Computed values

Compound  Symmetry  Case  Method  Remark  Result
Li6 Nb2 O6 Ta1  P3̄1m, #162  -  DFT-PBEsol  -  V/N 8.9 A^3/atom
Mg2 S3 Se1 Zn2  P3m1, #156  neutral Se vacancy (VSe), supercell size: 32 atoms, reference: pure elements  PET-OMAD-S (machine-learned potential)  -  E_form 3.55 eV
fergusonite LaNbO₄(010) surface  C2/c, #15  17.1 Å thin film  MACE-MPA-0+D3(BJ) (machine-learned potential)  -  surface formation energy 1.17 J/m^2
Cd5 Se4 Te1  Cm, #8  Ag dopant on a Cd site (AgCd) (next to 4 Se), 1 of 15 replaced  DFT-PBEsol  -  unit cell dimension a 7.534 Å; b-axis lattice constant 21.76 Å; lattice constant c 4.338 Å; mean dopant-site bond length (CN = 4) 2.591 Å; ΔV_atom/V_atom -0.843 %
GaAlP2  P-4m2  neutral Ga-on-P antisite, 32-atom cell  DFT-PBEsol  doubtful: the moment doesn't fit the electron count, so bands are partly filled on this k-mesh  M_tot per cell 0.888 μ_B; largest single-site spin moment (m_max) 0.162 μ_B
C3 Hf2 N1 Zr2  R3̄m, #166  neutral N-on-C antisite defect (NC) (next to 3 Hf and 3 Zr), supercell of 32 atoms  DFT-PBEsol  -  average nearest-neighbor outward relaxation at the defect site 0.007 Å; max. displacement of host atoms 0.026 Å
Nb6Fe7  R-3m  -  DFT-PBEsol  -  V/N 13.5 A^3/atom
Ge2 Ta1  -  (0001)-oriented slab, ≈9 Å thick, Ta → W substitution at the outermost Ta sites  DFT-r2SCAN  -  work function Φ 4.60 eV